Simulation summary

Calculations on Cs2AuAsBr6 (Fm-3m) (on the lattice of Cs2AuAsCl6) with DFT-PBE yield a density of states N(E) averaged over approximately E$_{F}$ ± 0.2 eV of 0.109 states/eV per atom. Calculations on tetragonal Al$_{2}$AgCo (P4/mmm) (uniaxial strain ∥ [001]: -1%) with DFT-PBEsol yield a density of states N(E) averaged over approximately E$_{F}$ ± 0.2 eV of 0.352 states/eV per atom, a Fermi-surface average of v$_{F}$ of 5.793 10⁵ m/s, a spin polarization near the Fermi level of -0.09 % and a maximum spin magnetic moment on a single atom of 0.520 μB.